According to r2SCAN+rVV10 on r2SCAN geometries, one impact of a neutral 25 eV H atom on amorphous SiO$_2$ with 1.4 free OH groups per nm² (incident along the normal, on a line that passes 0.34 Å from O 0.6 Å below the top and 1.46 Å from Si 1.2 Å below the top, slab at 0 K, at the moment of the greatest force on the projectile) (remark: not checked against measurements; one trajectory, not a mean; a learned potential made the glass) has a PE vs. resting slab + distant projectile of 15.04 eV.
According to hybrid DFT (HSE06), substitutional P on the Si site in sinoite (disilicon dinitride oxide) (net spin 0 μB at charge +1 and 1 μB at charge 0) (remark: one charge is never the lowest (negative U); such energies were too low in their lab check) has a vertical excitation energy from the defect level to the CBM, initial charge state 0 of 4.05 eV and a vertical optical emission energy, defect to valence band, charge 0 before capture of 2.55 eV.
According to HSE06 ΔSCF on r2SCAN+rVV10 geometries, a surface Zn atom (bonded to 3 O, and to N of the adsorbate; 1.2 Å below the adsorbate-free surface's top heavy atom; one of 2 alike) beside the adsorbed product of the step OH* + NH3 → NH2* + H2O on hydroxylated wurtzite ZnO(0001) (5.6 bridging OH/nm²) (coverage 0.92 per nm²) (remark: the slab has an unscreened polarization field; the slab's own field lowers the top's lines by roughly 0.2 eV against the substrate's; its calibration, in a metal, may not carry over; the product may have lower forms) has an E$_B$(Zn 2p3/2) (adsorbate-free surface E$_{vac}$ = 0, calibrated to one experimental line) of 1024.24 eV.
At the HISS level, a Si dangling bond (backed by two Si and one Ge) with added SH near the interface of SiO2 on Si0.5Ge0.5(001) strained to Si (0.8 Å into the Si0.5Ge0.5 from interface 2) (remark: one site in one model; the site was built around H, so may be tight; a lower structure may be missing; its depth differs with its charge; not checked against measurements) shows a free-radical SH binding energy (positive for binding), total charge 0 unchanged of 2.41 eV, a SH removal energy to a free SH radical with E$_F$ at the Si$_{0.5}$Ge$_{0.5}$ valence-band maximum of 2.41 eV, a SH binding energy vs. the free radical, positive when bound, E$_F$ at Si$_{0.5}$Ge$_{0.5}$ mid-gap of 2.41 eV and a binding energy (bound if positive) w.r.t. the free SH radical, n-type limit with E$_F$ at the CBM of Si$_{0.5}$Ge$_{0.5}$ of 2.15 eV.
At the r2SCAN+rVV10 level, the reaction O-H* + (O)2InMe* → (O)3In* + CH4 (later ligand exchange; following O-H* + InMe3 → O-InMe2* + CH4 and then O-H* + O-InMe2* → (O)2InMe* + CH4; the grafted In is bonded to two O and one OH of the surface) on hydroxylated α-Al$_2$O$_3$(0001) surface with 15.3 nm⁻² of bridging OH (1.37 nm² cell) (remark: not checked against measurements) shows a reaction energy to the separated products of 1.39 eV, an E$_{adsorbed}$ products − E$_{reactants}$, before desorption of 1.09 eV and a gaseous product desorption energy of 0.30 eV.
At the hybrid DFT (HSE06) level, a Si dangling bond (backed by two Si and one Ge) near the interface of HfO2/SiO2 on Si0.75Ge0.25(001) strained to Si (0.4 Å into the Si0.75Ge0.25 from interface 1, the upper (001) face of Si0.75Ge0.25 against SiO2, total charge 0, reaction: Si• + HCl → Si-Cl + H) (remark: one path at one site in one model; the released atom ends up bonded, not free; an end point may not be fully relaxed; not checked against measurements) shows an E$_{IS}$ relative to neutral DB + HCl(g) of -0.40 eV and an E$_{TS}$ − E(DB⁰) − E(HCl, gas) of 0.88 eV.
According to LAK ΔSCF on r2SCAN geometries, the metal atom (of those within 4 Å) whose 1s level changes most at interstitial H (charge +1) in amorphous indium gallium zinc oxide with an atomic ratio of In:Ga:Zn = 1:3:6 (remark: not checked against measurements; a learned potential made the glass; without the cell's charged background, about 0.2 eV higher per unit of positive charge; some sites include a lasting rearrangement of the glass) has a ΔE$_B$(Ga 2p) relative to the Ga average in the defect-free film (mean of 6 sites where the atom is Ga) of 0.22 eV, a lowest shift in Ga 2p core-electron binding energy (ΔCEBE) among 6 gallium sites, measured from the gallium mean in the defect-free film of 0.04 eV and a Ga 2p core-level shift (CLS) from the mean Ga 2p BE of the defect-free film, maximum across the 6 sites that are Ga of 0.46 eV.
According to DFT (r2SCAN), C2/m β-Ga$_2$O$_3$ with 8.33% Ta-for-Ga substitution (3.2×10²¹ dopants per cm³) (periodic array of neutral dopants, site beside 6 O, at the undoped r2SCAN lattice, site symmetry m, no spin-orbit coupling) (remark: not checked against measurements; dopant states pin the Fermi level, so the carrier count is an estimate) has a VBM shift upon doping, with host-core alignment of -0.157 eV, a spectral weight P$_{Km}$(k) of the valence band edge state of 92 %, a VBM weight on Ta of 0.2 %, a spin splitting at the top of the valence band (E$_{minority}$ − E$_{majority}$) of 0.006 eV, a ΔE$_{CBM}$ (doped minus undoped, host cores aligned) of 0.048 eV and an unfolded spectral weight of the conduction band minimum of 84 %.
According to RPBE//rev-vdW-DF2, Ti(N(CH$_3$)$_2$)2(HCl)N on the N/Ti-terminated TiN(100) surface (remark: the same calculation in rev-vdW-DF2 missed its lab check; some starts fell apart, so it may be short-lived) has a formation energy with Ti(s), CH$_4$(g), NH$_3$(g), HCl(g) and H$_2$(g) as reference species of 3.66 eV.
According to HISS, C on O's site in HfO2 (Pca21) (on the O site with 4 Hf neighbours at a mean 2.18 Å, net spin 0 μB at charge +4 and 1 μB at charge +3, in a metastable form at charge +4) (remark: it has rearranged away from the named sites; such values missed their lab check) has a Franck–Condon relaxation energy in charge state +4 after a vertical transition from charge state +3 of 1.65 eV, a S$_{HR}$ in charge state +4, from the geometry of charge state +3 of 51, an effective phonon energy at charge +4, +4/+3 configuration coordinate of 28 meV, a Franck–Condon relaxation energy in charge state +3 after a vertical transition from charge state +4 of 1.69 eV, a S$_{HR}$ in charge state +3, from the geometry of charge state +4 of 46 and an effective phonon energy at charge +3, +4/+3 configuration coordinate of 33 meV.
At the DFT (r2SCAN) level, the fcc Ir Σ3(111)[1$\bar{1}$0] symmetric tilt GB (coherent twin) with N solute (interstitial, 5.21 solute atoms per nm²) shows a closest N-Ir approach of 1.92 angstrom, a q$_{Bader}$(N solute) of -0.92 e and a dilation normal to the GB plane relative to the clean GB of 0.37 angstrom.
At the harmonic transition-state theory on rev-vdW-DF2 level, the reaction Rh(C2H4)2(Cp)* → Rh(cyclo[CCHCHCHCH])(C2H4)2* + H* on Rh(211) precovered with 7.9 O per nm² (1.78 nm² cell) (remark: this method missed its lab check on clean surfaces' barriers; the barrier may be too high, as the path starts above the reactants' lowest state; may be too fast, as any rise to the separated fragments isn't counted) shows a common logarithm of the reaction probability per surface collision from the gas phase at 300 °C, layer blocking not included of -5.7.
At the B3LYP-D4/C-PCM with no outer waters level, the [Ga(C$_7$H$_6$N$_2$)(OH)(H$_2$O)$_4$]2+ cation in aqueous media (octahedral, singlet, ligand bound by 1 ring N, protonated at ring N; ligand, in any protonation state: benzimidazole) shows a d(Ga–N_ring) of 2.004 angstrom, a r(Ga-OH) of 1.855 angstrom, a length of the shortest Ga–OH₂ bond of 2.065 angstrom and a length of the longest gallium–water bond of 2.111 angstrom.
At the one-shot HSE06 on r2SCAN+rVV10 orbitals and geometries level, a free-standing (101) slab of tetragonal (P42/nmc) Hf$_{0.5}$Zr$_{0.5}$O$_2$ with 6 cation layers (indexed on a 3.6 × 3.6 × 5.2 Å cell, Hf and Zr in alternate planes, with 2 H2O taken up on each face, doped with 1 Ti for Hf per 45 Å² cell, dopants in the second cation layer at the face with the higher vacuum level before doping) (remark: the same calculation in r2SCAN+rVV10 missed its lab check; the doped film is only metastable with the dopants in the middle) shows a segregation energy relative to the slab center (negative = favorable) of -0.181 eV per Ti.
According to TASK on r2SCAN+rVV10 geometries, a ferroelectric Pca2_1 Hf$_{0.5}$Zr$_{0.5}$O$_2$(001) film sandwiched between O-terminated IrO$_2$(100) electrodes under short-circuit conditions (8 cation planes thick, ordered alloy, rutile IrO2 strained to fit the film, abrupt single-domain model, polarization counted from cubic fluorite, with 1/2 O removed and 1/2 F added for each outermost cation at its top interface, polarized away from the top interface) (remark: not checked against measurements) has an E$_z$ in the film (+z along the out-of-plane polarization) of -7.7 MV/cm.
According to harmonic transition-state theory on r2SCAN+rVV10//rev-vdW-DF2, the reaction TiCpCl3* + SiH3* → TiCpCl2* + SiH3Cl* on Si/Ti-terminated C54-TiSi2(131) (axes a < b < c) (remark: the same calculation in rev-vdW-DF2 missed its lab check on barriers; a much lower path may exist) has a log₁₀(k$_1$/s⁻¹), forward step, per site with θ = 1 for each adsorbed reactant, T = 200 °C of -9.9, a log₁₀(k$_1$/s⁻¹), forward step, per site with θ = 1 for each adsorbed reactant, T = 300 °C of -6.0, a log₁₀(k$_1$/s⁻¹), forward step, per site with θ = 1 for each adsorbed reactant, T = 400 °C of -3.2 and a log10 of the reverse reaction rate per site in s⁻¹ at unit coverages and 300 °C of -8.9.
At the LAK on r2SCAN geometries level, a Zn atom (bonded to 4 O; 3.30 Å from the defect) at an O vacancy (charge +2; the missing O was bonded to 1 In and 3 Zn; nearest metals Zn at 2.2 Å, Zn at 2.4 Å, Zn at 2.4 Å, In at 2.6 Å and Zn at 3.1 Å) in a-InZnO (In:Zn = 1:3) (remark: such values missed their lab check; a learned potential made the glass) shows a ⁶⁷Zn quadrupolar coupling constant C_Q of -15.9 MHz.
At the RPBE on r2SCAN geometries level, substitutional Pd on the Si site in tantalum disilicide (P6$_2$22) (rich limits set by the pure elements or spontaneous vacancies, ignoring other compounds) (remark: not checked against measurements) shows a Pd impurity formation energy in the Ta-rich limit, referenced to bulk Pd of -0.10 eV and a Pd impurity formation energy in the Si-rich limit, referenced to bulk Pd of 0.57 eV.
At the LAK on r2SCAN geometries level, an O atom (bonded to 4 In; 3.36 Å from the defect) (the higher in coupling of 2 such) at an O vacancy with one H 2.1 Å away (charge -1; as H on metal; the missing O was bonded to 3 In; the metals nearest to the vacant site are In at 1.6 Å, In at 1.8 Å, In at 2.1 Å, In at 3.6 Å and In at 3.8 Å) in amorphous In2O3 (remark: such values missed their lab check; a learned potential made the glass; it may ionize in a larger cell; metals trap two of the electrons, and in HSE06 such forms are almost never as stable as charge +1) shows an electric quadrupole coupling constant C_Q of the O-17 nucleus of -0.80 MHz.
According to RPBE//rev-vdW-DF2, the reaction CH3CH2OH* → CH2CH2OH* + H* on Ru(0001) precovered with 3.1 Me-amd per nm² (1.59 nm² cell, Me-amd: N,N'-dimethylacetamidinate) (remark: not checked against measurements) has a reaction energy E$_{rxn}$, non-interacting separate adsorbates of 1.29 eV.
At the LAK on r2SCAN geometries level, an O atom (bonded to 3 Ga; 2.81 Å from the defect) at interstitial H (charge -1; as a hydroxyl; nearest metals Zn at 2.4 Å, Zn at 2.5 Å, In at 2.6 Å, Ga at 2.9 Å and Ga at 3.3 Å) in amorphous indium gallium zinc oxide with an atomic ratio of In:Ga:Zn = 2:3:1 (remark: such values missed their lab check; a learned potential made the glass; metals trap two of the electrons, and in HSE06 such forms are almost never as stable as charge +1; includes a lasting rearrangement of the glass) shows an electric quadrupole coupling constant C_Q of the O-17 nucleus of 4.76 MHz.
According to PBEsol ΔSCF on r2SCAN+rVV10 geometries, an S atom (bonded to H and C, and to 2 Co of the surface) of intact adsorbed PhSH on clean (0001) surface of cobalt (coverage 1.19 per nm²) (remark: its lab check passed, but had no case like this; at best metastable, as a reacted form is lower) has a BE(S 2p3/2) relative to the Fermi edge with single-line experimental calibration of 163.94 eV.
At the LAK on r2SCAN geometries level, an In atom (bonded to 6 O; 3.80 Å from the defect) at interstitial H (charge +1; as a hydroxyl; nearest metals Zn at 2.3 Å, Ga at 2.4 Å, In at 2.6 Å, Ga at 3.0 Å and In at 3.0 Å) in amorphous indium gallium zinc oxide with an atomic ratio of In:Ga:Zn = 3:2:1 (remark: such values missed their lab check, which had only other elements; a learned potential made the glass) shows a C_Q(¹¹⁵In) of 356 MHz.
According to DFT (r2SCAN), substitutional Sc on the Nb site in rhombohedral lithium metaniobate (R3c) (remark: this charge state isn't settled) has a nearest-neighbor Sc-O distance (charge state +4) of 1.93 angstrom, a Δr(Sc) from the lattice site, q = +4 of 0.47 angstrom, a nearest-neighbor Sc-O distance (charge state +2) of 1.97 angstrom, a Δr(Sc) from the lattice site, q = +2 of 0.28 angstrom, a nearest-neighbor Sc-O distance (charge state +1) of 1.96 angstrom and a Δr(Sc) from the lattice site, q = +1 of 0.57 angstrom.
At the DFT (r2SCAN) level, a defect pair of substitutional S on the N site and substitutional B on the Al site in aluminium nitride (in its lowest form at each charge) (remark: not checked against measurements) shows a P$_{min}$ (q = -1, E$_F$ at VBM), lowest principal value of the elastic dipole tensor P$_{ij}$ (P > 0 for expansion) of 2.7 eV, a middle eigenvalue of the elastic dipole tensor, charge state -1, E$_F$ at the valence band maximum (positive for lattice expansion) of 6.2 eV and a largest principal value of the elastic dipole tensor in charge state -1 with the Fermi level at the VBM (positive for lattice expansion) of 20.1 eV.
According to rev-vdW-DF2, the band of the Si-O stretch of OH bonded to Si (2 modes per cell) at the reacting site before the step O-H* + O-MoO2Cl* → (O)2MoO2* + HCl (earlier: MoO2Cl2 binds at O-H and loses Cl as HCl) on Si(100)-(2×1), with one OH and one H on each dimer, and every OH on the same side of the row (1.2 nm² cell) has an average length of the stretching bonds of 1.675 angstrom.
At the RPBE//rev-vdW-DF2 level, C$_2$H$_4$(ads) → CH$_2$CH(ads) + H(ads) on Al-terminated NiAl(100) (remark: not checked against measurements) shows a reaction energy E$_{rxn}$, non-interacting separate adsorbates of 0.25 eV.
At the r2SCAN+rVV10 level, layered hexagonal (held flat) ZnO with Li on 8.33% of the cation sites and compensating vacancies on 4.17% of the O sites (stress-free, one quasi-random Zn44Li4O46 cell) shows an effective coordination of Zn atoms of 4.3, a mean Zn bond length of 2.016 angstrom, an effective coordination of Li atoms of 3.9, a mean Li bond length of 1.979 angstrom, an effective coordination of O atoms of 4.5 and a mean O bond length of 2.014 angstrom.
At the hybrid DFT (HSE06) level, a defect pair of H at an interstitial site and a Ga vacancy in gallium(III) antimonide (in its lowest form at each charge) (remark: not checked against measurements) shows a defect level E(-1/-2) − E$_v$, hydrostatic strain with ΔV/V₀ = -1.5% of 0.230 eV, a defect level E(-1/-2) − E$_v$, hydrostatic strain with ΔV/V₀ = +1.5% of 0.234 eV, a (-1/-2) transition level above the valence band maximum under -2% biaxial (001) in-plane strain, for the lowest-energy orientation of 0.235 eV, a (-1/-2) transition level above the valence band maximum under +2% biaxial (001) in-plane strain, for the lowest-energy orientation of 0.145 eV, an ε(-1/-2) − E$_{VBM}$ for the lowest-energy orientation under [110] uniaxial stress at -1% strain of 0.218 eV and an ε(-1/-2) − E$_{VBM}$ for the lowest-energy orientation under [110] uniaxial stress at +1% strain of 0.220 eV.
According to harmonic transition-state theory on RPBE//rev-vdW-DF2, the reaction Si3H8* + Cl* → SiH3SiH2SiH2* + HCl* on Si-terminated IrSi(011) (axes b < a < c) precovered with 7.6 Cl per nm² (1.57 nm² cell) (remark: the layer rearranges into a higher form than its reference, and a lower one may exist; may be too fast, as any rise to the separated fragments isn't counted) has a log₁₀(k$_1$/s⁻¹), forward step, per site with θ = 1 for each adsorbed reactant, T = 200 °C of -15.8, a log₁₀(k$_1$/s⁻¹), forward step, per site with θ = 1 for each adsorbed reactant, T = 300 °C of -11.2 and a log₁₀(k$_1$/s⁻¹), forward step, per site with θ = 1 for each adsorbed reactant, T = 400 °C of -7.9.
According to ωB97X-D3(BJ), the reactant complex of the gas-phase protolysis Sc(Me-amd)3 + H2O2 → Sc(Me-amd)2(OOH) + HMe-amd (singlet; HMe-amd: N,N'-dimethylacetamidine, Me-amd: N,N'-dimethylacetamidinate) has a Sc–N distance (bond broken in the reaction) of 2.20 angstrom, a Sc–N Mayer BO (bond cleaved in the reaction) of 0.89, a H–O distance (bond broken in the reaction) of 1.01 angstrom, a H–O Mayer BO (bond cleaved in the reaction) of 0.89, a r_Sc–O (bond formed during the reaction) of 2.35 angstrom and a Mayer bond order of the Sc–O bond formed in the reaction of 0.41.
According to DFT (r2SCAN), a Ga atom (bonded to 5 O at 1.81 to 2.17 Å) in amorphous indium gallium zinc oxide with an atomic ratio of In:Ga:Zn = 1:4:1 (defect-free, quenched sample 4) (remark: such values missed their lab check; a learned potential made the glass) has a ⁷¹Ga QCC (C_Q) of 12.3 MHz and an asymmetry parameter of the nuclear quadrupole interaction of 0.31.